DFT results

La3FeInS7 (P6_3) by r²SCAN and HSE06 (remark: signs depend on the cell's orientation) => piezoelectric tensor component e14 -0.06 C m⁻², piezoelectric tensor component e15 0.05 C m⁻², piezoelectric tensor component e31 0.05 C m⁻², piezoelectric tensor component e33 -1.26 C m⁻²
Ag2IF·H2O (P2_1) by r²SCAN+rVV10 and r²SCAN (remark: signs depend on the cell's orientation) => piezoelectric tensor component e14 -0.01 C m⁻², piezoelectric tensor component e16 0.03 C m⁻², piezoelectric tensor component e21 0.10 C m⁻², piezoelectric tensor component e22 0.23 C m⁻², piezoelectric tensor component e23 0.09 C m⁻², piezoelectric tensor component e25 0.00 C m⁻²
Sr5Ca3Si4 (Pm) by DFT (r2SCAN) (remark: signs depend on the cell's orientation) => piezoelectric tensor component e31 0.00 C m⁻², piezoelectric tensor component e32 -0.11 C m⁻², piezoelectric tensor component e33 0.11 C m⁻², piezoelectric tensor component e35 0.11 C m⁻²
ZnAl2Te3Se (P1) by r²SCAN+rVV10 and r²SCAN (remark: signs depend on the cell's orientation) => piezoelectric tensor component e11 0.01 C m⁻², piezoelectric tensor component e12 0.00 C m⁻², piezoelectric tensor component e13 0.00 C m⁻², piezoelectric tensor component e14 0.06 C m⁻², piezoelectric tensor component e15 0.03 C m⁻², piezoelectric tensor component e16 0.00 C m⁻²
CaBi2TiO6 (R3) by DFT (r2SCAN) (remark: signs depend on the cell's orientation) => piezoelectric tensor component e11 -0.57 C m⁻², piezoelectric tensor component e14 -1.39 C m⁻², piezoelectric tensor component e15 -1.80 C m⁻², piezoelectric tensor component e22 -2.29 C m⁻², piezoelectric tensor component e31 -2.36 C m⁻², piezoelectric tensor component e33 -2.59 C m⁻²
Hg2CdS3 (Cmc2_1) by r²SCAN+rVV10 and r²SCAN (remark: signs depend on the cell's orientation) => piezoelectric tensor component e15 0.32 C m⁻², piezoelectric tensor component e24 0.31 C m⁻², piezoelectric tensor component e31 0.42 C m⁻², piezoelectric tensor component e32 0.43 C m⁻², piezoelectric tensor component e33 -0.67 C m⁻²
HfTe5 (Cm) by r²SCAN+rVV10 and r²SCAN (remark: signs depend on the cell's orientation) => piezoelectric tensor component e31 0.39 C m⁻², piezoelectric tensor component e32 0.07 C m⁻², piezoelectric tensor component e33 0.16 C m⁻², piezoelectric tensor component e35 -0.06 C m⁻²
IrTa(PO4)3 (P1) by r²SCAN and HSE06 (remark: signs depend on the cell's orientation) => piezoelectric tensor component e21 0.21 C m⁻², piezoelectric tensor component e22 -0.21 C m⁻², piezoelectric tensor component e23 -0.03 C m⁻², piezoelectric tensor component e24 -0.24 C m⁻², piezoelectric tensor component e25 0.01 C m⁻², piezoelectric tensor component e26 -0.02 C m⁻²
MgCrP2O7 (C2) by r²SCAN+U and HSE06 (remark: signs depend on the cell's orientation) => piezoelectric tensor component e14 -0.99 C m⁻², piezoelectric tensor component e16 0.11 C m⁻², piezoelectric tensor component e21 -0.11 C m⁻², piezoelectric tensor component e22 0.03 C m⁻², piezoelectric tensor component e23 -0.01 C m⁻², piezoelectric tensor component e25 0.07 C m⁻²
MgCd2O3 (Cc) by DFT (r2SCAN) (remark: signs depend on the cell's orientation) => piezoelectric tensor component e11 -0.70 C m⁻², piezoelectric tensor component e12 0.73 C m⁻², piezoelectric tensor component e13 -0.01 C m⁻², piezoelectric tensor component e15 -0.47 C m⁻², piezoelectric tensor component e24 -0.48 C m⁻², piezoelectric tensor component e26 0.69 C m⁻²
Cu2CdSiSeS3 (Cm) by DFT (r2SCAN) (remark: signs depend on the cell's orientation) => piezoelectric tensor component e31 0.19 C m⁻², piezoelectric tensor component e32 -0.13 C m⁻², piezoelectric tensor component e33 0.08 C m⁻², piezoelectric tensor component e35 -0.01 C m⁻²
tantalum nitride (TaN) (I4_1md) by DFT (r2SCAN) (remark: signs depend on the cell's orientation) => piezoelectric tensor component e15 -0.05 C m⁻², piezoelectric tensor component e31 0.56 C m⁻², piezoelectric tensor component e33 -1.46 C m⁻²
PdSeS (P2_12_12_1) by r²SCAN+rVV10 and r²SCAN (remark: signs depend on the cell's orientation) => piezoelectric tensor component e14 0.00 C m⁻², piezoelectric tensor component e25 -0.01 C m⁻², piezoelectric tensor component e36 -0.03 C m⁻²
KSmP2S6 (P2_1) by DFT (r2SCAN) (remark: signs depend on the cell's orientation) => piezoelectric tensor component e34 0.10 C m⁻², piezoelectric tensor component e36 0.01 C m⁻²
InAlCrF6 (C2) by r²SCAN+U and HSE06 (remark: signs depend on the cell's orientation) => piezoelectric tensor component e14 -0.01 C m⁻², piezoelectric tensor component e16 0.14 C m⁻², piezoelectric tensor component e21 0.34 C m⁻², piezoelectric tensor component e22 0.10 C m⁻², piezoelectric tensor component e23 0.24 C m⁻², piezoelectric tensor component e25 0.02 C m⁻²
BiGeF5 (P1) by DFT (r2SCAN) (remark: signs depend on the cell's orientation) => piezoelectric tensor component e11 -0.94 C m⁻², piezoelectric tensor component e12 -0.87 C m⁻², piezoelectric tensor component e13 -0.30 C m⁻², piezoelectric tensor component e14 -0.09 C m⁻², piezoelectric tensor component e15 0.10 C m⁻², piezoelectric tensor component e16 -0.01 C m⁻²
cadmium sulfide (CdS) (P6_3mc) by r²SCAN+rVV10 and r²SCAN (remark: signs depend on the cell's orientation) => piezoelectric tensor component e15 -0.21 C m⁻², piezoelectric tensor component e31 -0.22 C m⁻², piezoelectric tensor component e33 0.43 C m⁻²
Sr3LaMn2W2O12 (P1) by r²SCAN+U and HSE06 (remark: signs depend on the cell's orientation) => piezoelectric tensor component e11 -0.04 C m⁻², piezoelectric tensor component e12 0.08 C m⁻², piezoelectric tensor component e13 -0.01 C m⁻², piezoelectric tensor component e14 -0.10 C m⁻², piezoelectric tensor component e15 -0.07 C m⁻², piezoelectric tensor component e16 -0.21 C m⁻²
SrPtWO6 (P312) by DFT (r2SCAN) (remark: signs depend on the cell's orientation) => piezoelectric tensor component e14 0.21 C m⁻², piezoelectric tensor component e22 -0.17 C m⁻²
germanium selenide (GeSe) (R3m) by DFT (r2SCAN) (remark: signs depend on the cell's orientation) => piezoelectric tensor component e15 1.32 C m⁻², piezoelectric tensor component e22 -1.08 C m⁻², piezoelectric tensor component e31 -0.25 C m⁻², piezoelectric tensor component e33 1.72 C m⁻²
r-BN (R3m) by r²SCAN+rVV10 and r²SCAN (remark: signs depend on the cell's orientation) => piezoelectric tensor component e15 0.02 C m⁻², piezoelectric tensor component e22 -0.37 C m⁻², piezoelectric tensor component e31 0.04 C m⁻², piezoelectric tensor component e33 -0.13 C m⁻²
α′-gallium(III) sulfide (Cc) by DFT (r2SCAN) (remark: signs depend on the cell's orientation) => piezoelectric tensor component e11 -0.19 C m⁻², piezoelectric tensor component e12 0.13 C m⁻², piezoelectric tensor component e13 0.07 C m⁻², piezoelectric tensor component e15 -0.08 C m⁻², piezoelectric tensor component e24 0.05 C m⁻², piezoelectric tensor component e26 0.07 C m⁻²
zinc oxide (ZnO) (P6_3mc) by DFT (r2SCAN) (remark: signs depend on the cell's orientation) => piezoelectric tensor component e15 -0.50 C m⁻², piezoelectric tensor component e31 -0.54 C m⁻², piezoelectric tensor component e33 1.08 C m⁻²
Ti2Fe3As2 (R3m) by DFT (r2SCAN) (remark: signs depend on the cell's orientation) => piezoelectric tensor component e15 0.41 C m⁻², piezoelectric tensor component e22 0.42 C m⁻², piezoelectric tensor component e31 -0.06 C m⁻², piezoelectric tensor component e33 -0.04 C m⁻²
Ba2V3O9 (P2_1) by PBEsol+U (remark: signs depend on the cell's orientation) => piezoelectric tensor component e14 -0.13 C m⁻², piezoelectric tensor component e16 0.10 C m⁻², piezoelectric tensor component e21 0.42 C m⁻², piezoelectric tensor component e22 -0.33 C m⁻², piezoelectric tensor component e23 0.01 C m⁻², piezoelectric tensor component e25 0.04 C m⁻²
zincblende cadmium telluride by r²SCAN+rVV10 and r²SCAN (remark: signs depend on the cell's orientation) => piezoelectric tensor component e14 0.09 C m⁻²; vs measured: piezoelectric coefficient e14 0.034 C/m² (sphalerite, single crystal, 77 K)
Hf3ZrO8 (P1) by DFT (r2SCAN) (remark: signs depend on the cell's orientation) => piezoelectric tensor component e21 -1.55 C m⁻², piezoelectric tensor component e22 -1.32 C m⁻², piezoelectric tensor component e23 -1.83 C m⁻², piezoelectric tensor component e24 0.04 C m⁻², piezoelectric tensor component e25 0.04 C m⁻², piezoelectric tensor component e26 0.17 C m⁻²
Sn3As4 (P-43m) by r²SCAN+rVV10 and r²SCAN (remark: signs depend on the cell's orientation) => piezoelectric tensor component e14 0.29 C m⁻²
InSe3 (P1) by r²SCAN+rVV10 and r²SCAN (remark: signs depend on the cell's orientation) => piezoelectric tensor component e31 -0.07 C m⁻², piezoelectric tensor component e32 -0.15 C m⁻², piezoelectric tensor component e33 -0.19 C m⁻², piezoelectric tensor component e34 0.03 C m⁻², piezoelectric tensor component e35 -0.16 C m⁻², piezoelectric tensor component e36 -0.07 C m⁻²
Ba2MgAsP (Cmc21) by r²SCAN+rVV10 and r²SCAN (remark: signs depend on the cell's orientation) => piezoelectric tensor component e15 -0.02 C m⁻², piezoelectric tensor component e24 -0.38 C m⁻², piezoelectric tensor component e31 0.09 C m⁻², piezoelectric tensor component e32 -0.32 C m⁻², piezoelectric tensor component e33 0.32 C m⁻²
Zn2SnS4 (I-42m) by DFT (r2SCAN) (remark: signs depend on the cell's orientation) => piezoelectric tensor component e14 -0.13 C m⁻², piezoelectric tensor component e36 -0.22 C m⁻²
half-Heusler ErAuSn (F-43m) by DFT (r2SCAN) (remark: signs depend on the cell's orientation) => piezoelectric tensor component e14 0.39 C m⁻²